DFT results

the gas-phase reaction BiI2 → BiI + I / a collision-limit estimate on PBE0-D3(BJ) (remark: not checked against measurements; spin-orbit coupling is treated only roughly) / log10 k$_∞$ (s⁻¹), upper bound, 200 °C: -3.1 / log10 k$_∞$ (s⁻¹), upper bound, 300 °C: 0.1 / log10 k$_∞$ (s⁻¹), upper bound, 400 °C: 2.3
Si(100)-(2×1) passivated with one F per dimer atom (two per dimer), etch step (*Si)GeF3 + F(g) → *Si• + GeF4(g) (F• breaking the last Ge-Si back bond, from the Ge side; once the site has reacted with 2 F2; Ge in place of the reacting Si atom), cell area 1.18 nm² / HSE06-D3(BJ)//r²SCAN+rVV10 (remark: not checked against measurements; its electronic state is in doubt) / ΔE from separated reactants to adsorbed products, prior to desorption: -3.19 eV / desorption energy (E$_{des}$) of the gas-phase product: 0.48 eV
ZnInGaO4 (space group R3m), N on O's site, on the 3a site with 3 Ga neighbours at a mean 1.91 Å / HSE06 (remark: not checked against measurements) / q$_{min}$ (lowest stable charge state): -1 e
CH$_3$N/NiAl(110) with mixed Al/Ni termination / r²SCAN+rVV10//rev-vdW-DF2 (remark: the same calculation in rev-vdW-DF2 missed its lab check) / E$_{form}$ (ref. CH$_4$(g), NH$_3$(g), H$_2$(g)): 0.63 eV
hydroxylated wurtzite ZnO(0001), with 5.6 bridging OH per nm², reaction O-InMe2* + H2O → O-InMe(OH)* + CH4 (co-reactant's ligand exchange; following O-H* + InMe3 → O-InMe2* + CH4; the grafted In is bonded to one O and one OH of the surface), 1.08 nm² cell / transition-state theory on HSE06-D3(BJ)//r²SCAN+rVV10 (remark: r2SCAN+rVV10 missed its lab check on barriers; the polar slab has an unscreened field) / log10 of the reaction rate per free site in s⁻¹ from the gas at 1 Torr and 300 °C: 1.4 / log10 of the reaction rate per free site in s⁻¹ from the gas at 1 Torr and 400 °C: 1.3 / log10(k/s⁻¹) from the adsorbed state at 100 °C: -2.1 / log10(k/s⁻¹) from the adsorbed state at 200 °C: 1.0 / log10(k/s⁻¹) from the adsorbed state at 300 °C: 2.9 / log10(k/s⁻¹) from the adsorbed state at 400 °C: 4.3
free-standing (001) slab of polar orthorhombic (Pca21) ZrO$_2$ with 4 cation layers, polar axis [001], clean surfaces, cell relaxed in plane, unrelaxed areas, surfaces named by the polarization before relaxation / one-shot HSE06 on r²SCAN+rVV10 orbitals and geometries (remark: not checked against measurements; the film left that phase as it relaxed, and what it became depends on the search; the k-mesh can miss a band edge) / ionisation energy of the positively polarised face: 9.14 eV / ionization potential of the negatively polarized surface: 9.14 eV / electron affinity of the positive polar surface: 3.18 eV / electron affinity of the negative polar surface: 3.18 eV / calculated E$_{gap}$ (counting any surface states): 6.0 eV
zinc-blende GeSi, silicon-site tantalum, off-center tantalum in the +1 charge state, interstitial-like with an adjacent vacancy, ordered host model / HSE06 (remark: from a small supercell, whose images affect the defect strongly) / Ta–Ge distance (7th nearest Ge among the neighbors of Ta and of its original site): 4.39 Å / longitudinal spring constant between tantalum and its 7th nearest germanium atom among the neighbors of its relaxed and initial positions: 0.3 eV/Å²
gas-phase reaction Ti(NMe2)2 → Ti(NMe2) + NMe2 / a collision-limit estimate on r²SCAN-D4//PBE0-D3(BJ) (remark: not checked against measurements) / log10 k$_∞$ (s⁻¹), upper bound, 200 °C: -18.0 / log10 k$_∞$ (s⁻¹), upper bound, 300 °C: -11.5 / log10 k$_∞$ (s⁻¹), upper bound, 400 °C: -6.9
gaseous VCl3(NHMe), name: trichloro(methylamido)vanadium / binary-encounter-Bethe (BEB) theory on Hartree-Fock orbitals with an ωB97M-V threshold (remark: not checked against measurements; its ionization threshold is unsure; Hartree-Fock's electronic state may differ from DFT's) / ionization rate constant K$_{iz}$ for Maxwellian electrons at T$_e$ = 2 eV: 3.1e-16 m³/s / ionization rate constant K$_{iz}$ for Maxwellian electrons at T$_e$ = 3 eV: 2.9e-15 m³/s / ionization rate constant K$_{iz}$ for Maxwellian electrons at T$_e$ = 5 eV: 2.1e-14 m³/s / ionization rate constant K$_{iz}$ for Maxwellian electrons at T$_e$ = 10 eV: 1.1e-13 m³/s
acac adsorbed on Ru(10-11), acac: acetylacetonate / rev-vdW-DF2 / net charge of the adsorbed species by Bader analysis: -1.07 e / work function shift on adsorption at 1 adsorbate per 0.93 nm²: -0.93 eV / highest harmonic wavenumber of the adsorbate: 3044 1/cm
GaAs (space group P63mc), I3 (T2) stacking fault on (0001) / HSE06 on r²SCAN geometries / potential energy offset for electrons across the fault, cation-face side minus anion-face side: -0.004 eV
the reaction Ti(NH)Br* → Ti(NH)* + Br* on N/Ti-terminated TiN(100) / rev-vdW-DF2 / TS Ti···Br distance (bond cleavage): 4.28 Å / magnitude of the TS imaginary frequency with the slab atoms held fixed: 3 1/cm / Bader charge on the adsorbate in the transition state (net): -0.51 e / zero-point energy correction to the forward activation energy: -0.02 eV
gas-phase NiOI fragmenting into NiI and atomic oxygen / r²SCAN-D4//ωB97X-D3(BJ) (remark: not checked against measurements; the double hybrid and the other functionals disagree) / bond dissociation energy at 0 K: 4.04 eV
an extra O atom in amorphous Ta4N5, in one cell, at the most stable site, with nearby atoms Ta 2.09, Ta 2.10, Ta 2.19 Å away / r²SCAN (remark: a learned potential made the glass) / Bader atomic charge q(O): -1.26 e / approximate partial molar volume of oxygen (per atom): -0.1 Å³ / largest displacement magnitude among host atoms (on N): 0.27 Å
In$_2$O$_3$ (Ia-3) at a substitutional Cl doping level of 1.9×10²¹/cm³ (4.17% of O positions), neutral dopants arranged periodically, fixed undoped r2SCAN cell, without spin-orbit interaction / LAK on r²SCAN geometries (remark: the same calculation in HSE06 missed its lab check) / Fermi energy E$_F$ above the valence-band maximum (VBM): 3.614 eV / blue shift of the absorption edge: 1.724 eV / electron optical effective mass: 0.467 m0 / unscreened plasma frequency: 2.38 eV
gaseous Mg(OH)(OMe), name: hydroxo(methoxo)magnesium / ωB97M-V//ωB97X-D3(BJ) / energy of the relaxed cation relative to the cation at the neutral geometry: -0.38 eV
gaseous BMe2(AsH3)⁻, singlet, rearranged, anion of: (arsine)dimethylboron / ωB97X-D3(BJ) / shortest d(B–C): 1.633 Å / B–As distance: 2.123 Å
CO$_2$ bound to the silicon-terminated (10$\bar{1}$1) face of hexagonal-phase MoSi$_2$ / r²SCAN+rVV10//rev-vdW-DF2 (remark: the same calculation in rev-vdW-DF2 missed its lab check) / E$_{ad}$ (negative = bound): -0.72 eV / E$_{form}$ (ref. H$_2$O(g), CH$_4$(g), H$_2$(g)): 1.60 eV
gas-phase reaction cyclo[C(CO)CHCHCHCH] → cyclo[CCHCHCHCH] + CO / ωB97M(2)//PBE0-D3(BJ) (remark: not checked against measurements) / heat of reaction, ΔH, at 298 K: 327.9 kJ/mol
HF(ads) on Pt(111) / detailed balance with unit sticking on r²SCAN+rVV10//rev-vdW-DF2 (remark: the same calculation in rev-vdW-DF2 missed its lab check on binding energies) / log10(k$_{des}$/s⁻¹) at 200 °C: 10.7 / log10(k$_{des}$/s⁻¹) at 300 °C: 11.0 / log10(k$_{des}$/s⁻¹) at 400 °C: 11.2
the reaction Mo(CH2CHCH2)(CO)* → Mo(CO)* + CH2CHCH2* on Mo(111) / harmonic transition-state theory on optB88-vdW//rev-vdW-DF2 (remark: the same calculation in rev-vdW-DF2 missed its lab check on barriers; the saddle has no imaginary mode on a rigid slab; DFT didn't follow the whole path) / log10 k$_f$(200 °C) in s⁻¹: 6.6 / log10 k$_f$(300 °C) in s⁻¹: 7.7 / log10 k$_f$(400 °C) in s⁻¹: 8.5 / base-10 logarithm of the per-site reverse rate constant in s⁻¹ at 300 °C and unit coverages: 10.0
isolated neutral Ag–Cd atom pair, lowest-lying state found, rV(r)/(Z_1Z_2) in atomic units / scalar-relativistic r²SCAN (remark: not checked against measurements) / screening function at r = 1.4 Å: 0.00203 / screening function at r = 1.5 Å: 0.00140 / screening function at r = 1.6 Å: 0.000950 / screening function at r = 1.8 Å: 0.000412 / screening function at r = 2 Å: 0.000150 / screening function at r = 2.2 Å: 2.62e-05
w-AlN, interstitial nitrogen, charge state -1 / r²SCAN (remark: such values missed their lab check) / ΔE$_B$(N 1s) relative to the perfect crystal (initial state, mean of 2 atoms 3.6 Å from the defect centre): -0.76 eV
SiH$_2$CH$_3$* dissociation to CH$_3$* + SiH$_2$* on CoSi$_2$(111)-Si / rev-vdW-DF2 (remark: this method missed its lab check) / activation energy from the adsorbed reactant: 0.69 eV
amorphous In-Ga-Zn oxide (In:Ga:Zn = 2:2:1), Ga atom (bonded to 5 O at 1.82 to 2.02 Å), defect-free, quenched sample 5 / HSE06 on r²SCAN geometries (remark: such values missed their lab check; a learned potential made the glass) / ⁷¹Ga quadrupole coupling C_Q (eQV_zz/h): -9.5 MHz
molecule of O$_2$ occupying an interstice in an amorphous oxide of In and Ga in the atomic ratio 2:1, charge -1, as a superoxide ion, with O bonded to Ga at 2.15 Å, In at 2.27 Å, and O bonded to In at 2.42 Å / r²SCAN (remark: a learned potential made the glass) / interatomic distance in the O–O bond: 1.328 Å / wavenumber of the highest harmonic normal mode of the defect in a frozen host: 1137 1/cm / avg. Bader charge per atom of that O: -0.43 e
clean (110) surface of tungsten, reaction Mo(MeCp)(CO)2(NO) → Mo(MeCp)(CO)(NO)* + CO* (Mo(MeCp)(CO)2(NO) = dicarbonyl(methylcyclopentadienyl)(nitrosyl)molybdenum) at a full inhibitor layer of acetic acid (bound by AcOH → C2H3O2* + ½ H2; 7.4 per nm²), less one molecule per cell,, supercell area of 1.48 nm² / rev-vdW-DF2//r²SCAN+rVV10 (remark: not checked against measurements; other bonds change too; the inhibitors move aside, over an unknown barrier) / reaction energy with the products still adsorbed, referenced to the separated reactants: 0.14 eV
bare Cu(111), reaction Ta(NMe2)5 → C10H29N5Ta* + H* (by C-H scission; Ta(NMe2)5 = pentakis(dimethylamido)tantalum) at a full inhibitor layer of acetylacetone (enol) (bound by Hacac → C5H7O2* + ½ H2; 2.7 per nm²), 1.48 nm² cell, gas at 10 Pa / transition-state theory on optB88-vdW//r²SCAN+rVV10 (remark: not checked against measurements; a product has no bond to the surface, and might desorb; an unconfirmed saddle; assumes that the H is carried off; the inhibitors move aside, over an unknown barrier; with estimated vibrations) / log10 of the net rate per site in s⁻¹ at 150 °C, ignoring competing reactions: -7.0 / log10 of the net rate per site in s⁻¹ at 250 °C, ignoring competing reactions: -6.0 / log10 of the net rate per site in s⁻¹ at 350 °C, ignoring competing reactions: -5.3
4-formula-unit perovskite SrTiO$_3$ cell containing 2 H in interstitial positions and 1 vacant Sr site, most stable configuration found, fully relaxed cell, monoclinic Cm, pseudocubic a ≤ b ≤ c, monodomain, constant strain, T = 0 K / r²SCAN+rVV10 with PBEsol's Born charges and ε∞ (remark: this method missed its lab check; functionals disagree over twofold along one direction; the cell is polar, so this may be a frozen ferroelectric's response; omits the quantum motion that keeps real SrTiO3 non-polar) / isotropic average of the static dielectric tensor: 56.7 / static ε$_r$ (E ∥ a): 108 / static dielectric constant along b: 31.9 / static dielectric constant along c: 30.3
4H-SiC, complex formed by interstitial hydrogen and interstitial nitrogen, 4H polytype, charge +1, Cs symmetry, local vibrational mode: the highest of 5, mainly a stretch of C-H / RPBE at r²SCAN's lattice / harm. freq.: 2893 1/cm
gas-phase reaction SnF4(C2H4) → SnF4 + C2H4 / ωB97M-V//PBE0-D3(BJ) (remark: not checked against measurements; a ligand is only loosely held) / ΔH$_{diss}$(298 K) of the bond: 34.0 kJ/mol / free energy change ΔG for the reaction at 298 K, 1 bar: -2 kJ/mol / free energy change ΔG for the reaction at 500 K, 1 bar: -28 kJ/mol / free energy change ΔG for the reaction at 700 K, 1 bar: -54 kJ/mol
CCHCHO* + O* → CCHCO* + OH* on Ir(111) / r²SCAN+rVV10//rev-vdW-DF2 (remark: the same calculation in rev-vdW-DF2 missed its lab check) / activation barrier from reactants adsorbed at infinite separation: 2.11 eV